Calculated properties

reaction ZrFCl(g) + e⁻ → ZrCl(g) + F⁻(g) / B2GP-PLYP-D3(BJ)//ωB97X-D3(BJ) (remark: not checked against measurements; a ground state's spin is unsure) / thermochemical threshold E$_{th}$(0 K) 3.54 eV
slab model of the tetragonal HfO$_2$ (101) surface (P42/nmc, free-standing, 6 cation layers), indexed on a 3.6 × 3.6 × 5.2 Å cell, bare, doped with 1 La for Hf and 1 F for O per 45 Å² cell, dopants in the outermost cation layer / r2SCAN on r2SCAN+rVV10 geometries (remark: not checked against measurements; the doped film is only metastable) / solution energy (taking up hexagonal La2O3 and HF and giving off monoclinic HfO2 and H2O) -2.912 eV per La / doping-induced shift of the dopant-side vacuum level relative to the far-side vacuum level -0.49 eV
the gas-phase dissociative ionization e⁻ + SnF3I → SnF2I⁺ + F + 2 e⁻ / B2GP-PLYP-D3(BJ)//ωB97X-D3(BJ) (remark: not checked against measurements) / thermochemical threshold E$_{th}$(0 K) 13.41 eV
gas-phase reaction MoOF⁻ → MoF + O⁻ / ωB97M-V//ωB97X-D3(BJ) (remark: not checked against measurements; unsure, as CCSD(T) disagrees) / dissociation energy D_0 6.23 eV
amorphous InGaZnO$_4$, Ga atom (bonded to 4 O at 1.82 to 1.98 Å), non-defective cell, melt-quench realization 5 / HSE06 on r2SCAN geometries (remark: such values missed their lab check; a learned potential made the glass) / ⁷¹Ga QCC (C_Q) 28.0 MHz
W(C$_6$H$_6$) on the (110) surface of tungsten / RPBE//rev-vdW-DF2 (remark: the same calculation in rev-vdW-DF2 missed its lab check) / formation energy with W(s), CH$_4$(g) and H$_2$(g) as reference states 7.12 eV
clean p(2×2)-reconstructed Si(100) surface with asymmetric dimers, gain peak (mostly the rock of CH3 bonded to N) in the infrared difference spectrum (after less before, reacting groups only, field normal to the surface, 20 cm-1 line width) of the step Hf(NEtMe)4 → Hf(NEtMe)3* + NEtMe*, 1.2 nm² surface cell / r2SCAN+rVV10 (remark: the product may have lower forms) / harmonic vibrational frequency 1233 cm⁻¹
gaseous Ge(OH)(dmap)⁺, doublet, cation of: (1-dimethylamino-2-propoxo)(hydroxo)germanium / ωB97X-D3(BJ) / ZPE correction 5.142 eV
interstitial H near the interface of Al2O3 on 4H-SiC(0001), 5.2 Å into the 4H-SiC from interface 1, the Si face, (0001), of 4H-SiC against Al2O3, bonded to 1 C + 1 Si at charge +1, bonded to 4 Si at charge -1 / HISS (remark: one site in one model; a metastable level in HSE06; the same calculation in HSE06 missed its lab check) / E(+1/0) − E$_V$ in terms of the 4H-SiC valence band edge 2.92 eV / E(0/-1) − E$_V$ in terms of the 4H-SiC valence band edge 1.39 eV
Ba-doped tetragonal (P42/nmc) ZrO$_2$ with Ba on 6.25% of cation sites and compensating vacancies on 3.12% of O sites, cell and ions relaxed to zero stress, single Zr$_{30}$Ba$_2$O$_{62}$ SQS cell / r2SCAN+rVV10 (remark: not checked against measurements; the tetragonal cell is distorted, and is tetragonal only on average) / mean optical dielectric constant 5.01
gas-phase reaction of Ru(CO)$_4$ with H$_2$O giving the oxidative-addition product RuH(OH)(CO)$_4$ / r2SCAN-D4//ωB97X-D3(BJ) (remark: the same calculation in ωB97M-V missed its lab check on transition metals' reaction enthalpies) / ΔH$_{rxn}$ at 298 K -30.2 kJ mol⁻¹
(2×1) Ge(100) with Cl on every dimer atom, one each, etch step (*Ge)2(*GeCl)GeCl + HCl(g) → (*Ge)(*GeCl)GeCl2 + *GeH (HCl breaking the Ge-Ge back bond), 1.28 nm² supercell / HSE06-D3(BJ)//r2SCAN+rVV10 (remark: r2SCAN+rVV10 missed its lab check on barriers) / activation barrier relative to the adsorbed state 1.66 eV / transition-state energy relative to the separated reactants 1.50 eV / E$_b$,rev 1.07 eV / highest overall barrier between any state and a later state on the energy profile 1.66 eV